CCSD(T)//ωB97X-D3(BJ) run on gas-phase dissociative ionization e⁻ + GaH3(NCMe) → GaH2(NCMe)⁺ + H + 2 e⁻, NCMe: acetonitrile (remark: not checked against measurements) finished: thermochemical threshold at 0 K = 8.85 eV
r2SCAN+rVV10 run on bare Cu(111), reaction C2H5O* → C2H5* + O* at a full inhibitor layer of ethanol (bound by EtOH → C2H5O* + ½ H2; 4.7 per nm²), 1.48 nm² cell (remark: this method missed its lab check on layers' densities and losses; the products may lie far above their lowest places) finished: ΔE_rxn (adsorbed products) = 0.94 eV
HSE06+rVV10 on r2SCAN+rVV10 geometries run on free-standing monolayer 1H-MoS₂ with one Nb_Mo substitutional defect and one adsorbed Ir atom, where it lands, in a periodic sheet of 81 atoms finished: HOMO energy relative to the vacuum level on the atom's side = -5.95 eV, lowest unoccupied eigenvalue aligned to the electrostatic vacuum potential on the atom's side = -4.63 eV
r2SCAN run on amorphous InGaZnO4, O atom (bonded to 3 In and 1 Zn at 1.89 to 2.27 Å), defect-free, quenched sample 8 (remark: such values missed their lab check; a learned potential made the glass) finished: C_Q(¹⁷O) = 2.16 MHz, EFG asymmetry parameter η = 0.49
ωB97M-V//ωB97X-D3(BJ) run on bond cleavage in isolated SiH₂(OSiH₃)⁻ giving SiH₂ + SiH₃O⁻ (remark: not checked against measurements) finished: E_diss at 0 K = 2.73 eV
scalar-relativistic r2SCAN run on isolated system of one neutral potassium atom and one neutral mercury atom, lowest electronic state found, spin-unrestricted finished: N_α − N_β at R = 0.7 Å = 1, N_α − N_β at R = 0.8 Å = 1, N_α − N_β at R = 0.9 Å = 1, N_α − N_β at R = 1 Å = 1, N_α − N_β at R = 1.1 Å = 1, N_α − N_β at R = 1.2 Å = 1
ωB97M-V//ωB97X-D3(BJ) run on gaseous RuS2, name: ruthenium disulfide (remark: a ground state's spin is unsure) finished: weight of Ru-centered 4d orbitals in the relaxed anion's excess-electron orbital = 82 %, weight of S-centered 3p orbitals in the relaxed anion's excess-electron orbital = 12 %, weight of Ru-centered 5s orbitals in the relaxed anion's excess-electron orbital = 4 %, root-mean-square orbital radius r_rms of the excess electron (relaxed anion) = 1.3 Å
ωB97M-V/SMD//B3LYP-D4 with 12 explicit outer waters run on [Bi(CH₃N₅)(OH)(H₂O)₄]2+ in water, pentagonal pyramidal, singlet, ligand bound by 1 ring N, protonated at ring N; ligand, in any protonation state: 5-aminotetrazolate finished: total IAO charge on the outer water molecules = 0.40 e
r2SCAN+rVV10//rev-vdW-DF2 run on Ta(CH₃)₃Cl₂* → Ta(CH₃)₂Cl₂* + CH₃* on Al-terminated Al₃Ta(110) (remark: the same calculation in rev-vdW-DF2 missed its lab check; an adsorbed state has a lower form, perhaps behind a barrier; DFT didn't follow the whole path) finished: reaction barrier measured from the adsorbed reactant = 0.39 eV
r2SCAN on r2SCAN+rVV10 geometries run on a-Si₃N₄ with 4.3 NH₂/nm² and 4.3 NH/nm², C atom (bonded to 2 H, C and Al; one of 3 alike) of intact adsorbed AlEt3, coverage 0.86 per nm² (remark: one small patch, and a learned potential made the glass; the surface is metastable, as it has a lower form) finished: Bader effective charge of carbon in the ground state = -0.61 e, Bader charge of C with the core hole (hole charge included) = -1.27 e, Bader electrons gained by the adsorbate upon core-hole creation (overestimates the charge transfer) = 0.08, peak-to-peak variation of the initial-state carbon 1s shift among like atoms = 0.38 eV
PBE0-D3(BJ)//ωB97X-D3(BJ) run on gas-phase ligand exchange between MoCl₅ and BH₃ to form MoHCl₄ and BH₂Cl (remark: not checked against measurements) finished: enthalpy of reaction at 298 K = -45.0 kJ/mol
PBEsol run on monoclinic (P21/c) ZrO2 with Sr on 6.25% of the cation sites and Mo on 6.25% of the cation sites, stress-free, one quasi-random Zr28Sr2Mo2O64 cell (remark: not checked against measurements) finished: min(a_pc, b_pc, c_pc) = 5.149 Å, pseudocubic lattice parameter b_pc, with a_pc ≤ b_pc ≤ c_pc = 5.236 Å, longest pseudocubic lattice parameter = 5.305 Å
r2SCAN ΔSCF on r2SCAN+rVV10 geometries run on pristine (-111) facet of m-ZrO₂, O atom (in HO2; bonded to H and O, and to Zr of the surface) of reacted H2O2 (split into HO2 (on Zr) and H (on O)), coverage 0.75 per nm² (remark: not checked against measurements; other products may be lower; less sure, as electrons probably drifted into a level that the hole pulls down) finished: O 1s core-level shift with respect to O bound to H and another O in gaseous H₂O₂ = -2.35 eV, final-state (screening) part of the O 1s shift (relative to O bonded to H and O in gaseous H2O2) = -3.02 eV
HSE06 on r2SCAN geometries run on amorphous indium gallium zinc oxide with an atomic ratio of In:Ga:Zn = 1:3:2, O atom (bonded to 2 Ga and 1 Zn at 1.80 to 2.03 Å), defect-free, quenched sample 4 (remark: such values missed their lab check; a learned potential made the glass) finished: C_Q(¹⁷O) = 6.27 MHz
PBEsol run on AlN(10-10) surface with each top-layer Al capped by one NH₂ and each top-layer N by one H, band of the bend of NH bonded to three Al (the lower in wavenumber of 2 such; 2 modes per cell) at the reacting site before the step N-H* + SiMe3(NMe2) → N-SiMe3* + HNMe2, 0.9 nm² cell (remark: not checked against measurements) finished: IR intensity per cell with the field normal to the surface = 0.0 km/mol
scalar-relativistic r2SCAN run on isolated system of one neutral gallium atom and one neutral osmium atom, lowest electronic state found, classical scattering by the repulsive part of the potential, by centre-of-mass energy (remark: not checked against measurements) finished: momentum transfer cross-section σ_mt at a collision energy of 100 eV = 4.50 Å², momentum transfer cross-section σ_mt at a collision energy of 300 eV = 2.90 Å², momentum transfer cross-section σ_mt at a collision energy of 1000 eV = 1.66 Å², momentum transfer cross-section σ_mt at a collision energy of 3000 eV = 0.937 Å²